First-principles data

pair of bare Co(0001) and, as its reference, amorphous SiO₂ with 4.1 OH/nm², initial uptake of HfCl4 after the inhibitor ethanol (100 Pa; a full layer wherever it stays), partial pressure of the precursor: 10 Pa by transition-state theory on rev-vdW-DF2//r2SCAN+rVV10 (no better than guessing on published processes) (remark: this method missed its lab check on sticking probabilities; first steps on ideal surfaces, not a film's selectivity; one patch of a glass that a learned potential made; the limits are for a further step that takes 1 s or no time; the slab has a lower form; this approach missed its lab check on selectivity; uptake on Co(0001) is rough) -> lower limit of log10 of the uptake rate on Co(0001) over that on SiO2 (150 °C) -11.9, lower limit of log10 of the uptake rate on Co(0001) over that on SiO2 (250 °C) -12.4, lower limit of log10 of the uptake rate on Co(0001) over that on SiO2 (350 °C) -12.3, upper limit of log10 of the uptake rate on Co(0001) over that on SiO2 (150 °C) -9.0, upper limit of log10 of the uptake rate on Co(0001) over that on SiO2 (250 °C) -7.7, upper limit of log10 of the uptake rate on Co(0001) over that on SiO2 (350 °C) -6.5